When the aqueous oxidation of the Si-As bond of SiH2(OH)-AsH2 (a cluster model of arsenic-doped silicon) by H2O2 with NH3 (stepwise oxidation by 1 molar preassociated etchant with 3 added explicit waters) is calculated with ωB97M-V/C-PCM//B3LYP-D4 (remark: this method missed its lab check), the relative Gibbs energy of the pre-reactive complex (25 °C, separated reactants as zero) is 24.0 kJ/mol, the ΔG‡(TS1) vs. separated reactants (Si–O formation + H transfer, 25 °C) is 49.2 kJ/mol, the relative Gibbs energy of the intermediate adduct (25 °C, separated reactants taken as zero) is 27.8 kJ/mol, the free energy of the second transition state (formation of the As-O bond, cleavage of the Si-As and O-O bonds and hydrogen transfer) with respect to the isolated reactants at 25 °C is 57.7 kJ/mol and the Gibbs free energy of the product complex relative to the separated reactants at 25 °C is -361.2 kJ/mol.
When the first intermediate in the aqueous oxidation of the Ge-Ge bond of GeH(GeH3)(OH)-GeH3 (a cluster model of germanium) by H2O2 with HCl (3 further explicit waters, etchant at 1 mol/L, its parts already together, multistep oxidation; at this point: adduct) is calculated with ωB97M-V/SMD//B3LYP-D4, the Wiberg bond order between the central Ge and the leaving Ge is 0.96, the IAO partial charge of the central Ge is 0.49 e and the IAO atomic charge on the departing Ge atom is 0.29 e.
We ran r²SCAN+rVV10 on layered hexagonal phase of GaN containing lithium at 4.17% and hafnium at 8.33% of the cation sites, constrained to stay flat (zero pressure, one Ga₄₂Hf₄Li₂N₄₈ SQS) and found that its effective coordination number around Ga is 3.6, its average bond length of Ga is 1.951 Å, its effective coordination number around Hf is 4.5, its average bond length of Hf is 2.082 Å, its effective coordination number around Li is 3.5 and its average bond length of Li is 2.026 Å.
When the gas-phase reaction SiHCl(CH₃)₂ + HCl → SiHCl₂CH₃ + CH₄ is calculated with ωB97X-D3(BJ), the ΔSr(T = 298 K, P = 1 bar) is -5.9 J/(mol K) and the change in zero-point energy on reaction is 7.8 kJ/mol.